* clean ruthenium (0001) surface, reaction Ti(NMe2)4 → Ti(NMe2)3* + NMe2* (Ti(NMe2)4 = tetrakis(dimethylamido)titanium) at a full inhibitor layer of acetic acid (bound by AcOH → C2H3O2* + ½ H2; 7.6 per nm²), simulation cell cross-section 1.57 nm²: optB88-vdW//r²SCAN+rVV10 (remark: not checked against measurements; from a constrained structure, not a true saddle; its electronic state is in doubt; the inhibitors move aside, over an unknown barrier) transition-state energy (relative to the separated reactants) 5.80 eV, activation barrier (from the adsorbed state) 6.55 eV, shift of the transition-state energy by the inhibitor (inhibited less uninhibited surface, each at its best site) 8.08 eV
* aqueous oxidation of the Si-Si bond of SiH2-SiH2 in the ring SiH2(SiH2)3 (a cluster model of amorphous silicon) by H2O2, one-step oxidation, [etchant] = 1 M, 3 extra explicit H2O: ωB97M-V/SMD//B3LYP-D4 (remark: this method missed its lab check) gas-phase electronic part of the Gibbs energy barrier at 25 °C 39.0 kJ/mol, continuum solvation part of the Gibbs energy barrier at 25 °C 28.6 kJ/mol, zero-point part of the Gibbs energy barrier at 25 °C -1.4 kJ/mol, thermal enthalpy part of the Gibbs energy barrier at 25 °C -0.2 kJ/mol, entropic (-TΔS) part of the Gibbs energy barrier at 25 °C 50.2 kJ/mol